[LAK on r²SCAN geometries] SiGe (F-43m) with In on 6.25% of the Ge sites (1.5×10²¹ cm⁻³), ordered alloy, periodic array of neutral dopants, at the undoped r2SCAN lattice, no spin-orbit coupling (remark: the same calculation in HSE06 missed its lab check; the mass is rough, as the band is strongly mixed): optical effective mass of the holes = 0.371 m_e, unscreened plasma energy = 2.33 eV
[LAK on r²SCAN geometries] P-4m2 phase of Si₃Ge with indium substituted for 6.25% of its germanium atoms (7.5×10²⁰ dopants per cm³), ordered alloy, periodic array of neutral dopants, at the undoped r2SCAN lattice, no spin-orbit coupling (remark: the same calculation in HSE06 missed its lab check): optical effective mass of the holes = 0.372 m_e, unscreened plasma energy = 1.67 eV
[LAK on r²SCAN geometries] SiGe (F-43m) with Al on 3.7% of the Ge sites (8.7×10²⁰ cm⁻³), ordered alloy, periodic array of neutral dopants, at the undoped r2SCAN lattice, no spin-orbit coupling (remark: the same calculation in HSE06 missed its lab check): optical effective mass of the holes = 0.350 m_e, unscreened plasma energy = 1.85 eV
[r²SCAN on r²SCAN+rVV10 geometries] 2H-stacked MoSe₂ (P63/mmc) in which niobium substitutes for 3.12% of the molybdenum atoms (impurity density 5.0×10²⁰ cm⁻³), bulk layered crystal, periodic array of neutral dopants, at the undoped r2SCAN+rVV10 lattice, no spin-orbit coupling (remark: the same calculation in HSE06 missed its lab check; the sampled k-points may miss some valleys): optical effective mass of the holes = 1.04 m_e, unscreened plasma energy = 0.820 eV
[LAK on r²SCAN+rVV10 geometries] 2H-phase MoSe₂ (P63/mmc) with 12.5% substitution of Nb for Mo (dopant density 2.0×10²¹ cm⁻³), bulk layered crystal, periodic array of neutral dopants, at the undoped r2SCAN+rVV10 lattice, no spin-orbit coupling (remark: the same calculation in HSE06 missed its lab check; the sampled k-points may miss some valleys): optical effective mass of the holes = 1.09 m_e, unscreened plasma energy = 1.60 eV
[r2SCAN] P-4m2 phase of Si₃Ge with boron substituted for 3.12% of its germanium atoms (3.8×10²⁰ dopants per cm³), ordered alloy, periodic array of neutral dopants, at the undoped r2SCAN lattice, no spin-orbit coupling (remark: the same calculation in HSE06 missed its lab check): optical effective mass of the holes = 0.326 m_e, unscreened plasma energy = 1.26 eV
[TASK on r²SCAN+rVV10 geometries] 2H-stacked WS₂ (P63/mmc) in which phosphorus substitutes for 1.56% of the sulfur atoms (impurity density 5.7×10²⁰ cm⁻³), bulk layered crystal, periodic array of neutral dopants, at the undoped r2SCAN+rVV10 lattice, no spin-orbit coupling (remark: the same calculation in HSE06 missed its lab check): optical effective mass of the holes = 0.777 m_e, unscreened plasma energy = 1.01 eV
[LAK on r²SCAN geometries] SiGe (F-43m) with In on 6.25% of the Si sites (1.5×10²¹ cm⁻³), ordered alloy, periodic array of neutral dopants, at the undoped r2SCAN lattice, no spin-orbit coupling (remark: the same calculation in HSE06 missed its lab check; the mass is rough, as the band is strongly mixed): optical effective mass of the holes = 0.375 m_e, unscreened plasma energy = 2.32 eV
[r2SCAN] P-4m2 phase of Si₃Ge with indium substituted for 1.56% of its germanium atoms (1.9×10²⁰ dopants per cm³), ordered alloy, periodic array of neutral dopants, at the undoped r2SCAN lattice, no spin-orbit coupling (remark: the same calculation in HSE06 missed its lab check; the mass is rough, as the band is strongly mixed): optical effective mass of the holes = 0.334 m_e, unscreened plasma energy = 0.882 eV
[LAK on r²SCAN+rVV10 geometries] 2H-WS2 (P63/mmc) with Ta on 4.17% of the W sites (7.7×10²⁰ cm⁻³), bulk layered crystal, periodic array of neutral dopants, at the undoped r2SCAN+rVV10 lattice, no spin-orbit coupling (remark: the same calculation in HSE06 missed its lab check): optical effective mass of the holes = 0.793 m_e, unscreened plasma energy = 1.15 eV
[r2SCAN] P-4m2 phase of Si₃Ge with indium substituted for 0.694% of its silicon atoms (2.5×10²⁰ dopants per cm³), ordered alloy, periodic array of neutral dopants, site beside 2 Si and 2 Ge, at the undoped r2SCAN lattice, site symmetry mm2, no spin-orbit coupling (remark: the same calculation in HSE06 missed its lab check; another form is close in energy, and other methods may prefer it): optical effective mass of the holes = 0.336 m_e, unscreened plasma energy = 1.01 eV
[LAK on r²SCAN geometries] SiGe (F-43m) with B on 3.7% of the Ge sites (8.7×10²⁰ cm⁻³), ordered alloy, periodic array of neutral dopants, at the undoped r2SCAN lattice, no spin-orbit coupling (remark: the same calculation in HSE06 missed its lab check): optical effective mass of the holes = 0.346 m_e, unscreened plasma energy = 1.86 eV
[TASK on r²SCAN geometries] P-4m2 phase of Si₃Ge with gallium substituted for 2.08% of its germanium atoms (2.5×10²⁰ dopants per cm³), ordered alloy, periodic array of neutral dopants, at the undoped r2SCAN lattice, no spin-orbit coupling (remark: the same calculation in HSE06 missed its lab check): optical effective mass of the holes = 0.291 m_e, unscreened plasma energy = 1.09 eV
[r2SCAN] indium-doped SiGe (F-43m) with a dopant concentration of 3.7×10²⁰ atoms/cm³ (1.56% of the germanium replaced), ordered alloy, periodic array of neutral dopants, at the undoped r2SCAN lattice, no spin-orbit coupling (remark: the same calculation in HSE06 missed its lab check): optical effective mass of the holes = 0.315 m_e, unscreened plasma energy = 1.27 eV
[TASK on r²SCAN geometries] indium-doped SiGe (F-43m) with a dopant concentration of 2.2×10²⁰ atoms/cm³ (0.926% of the germanium replaced), ordered alloy, periodic array of neutral dopants, at the undoped r2SCAN lattice, no spin-orbit coupling (remark: the same calculation in HSE06 missed its lab check): optical effective mass of the holes = 0.275 m_e, unscreened plasma energy = 1.04 eV
[r2SCAN] 3C polytype of SiC (F-43m) in which aluminum substitutes for 0.926% of the silicon atoms (4.5×10²⁰ dopants per cm³), periodic array of neutral dopants, at the undoped r2SCAN lattice, no spin-orbit coupling (remark: the same calculation in HSE06 missed its lab check): optical effective mass of the holes = 0.730 m_e, unscreened plasma energy = 0.920 eV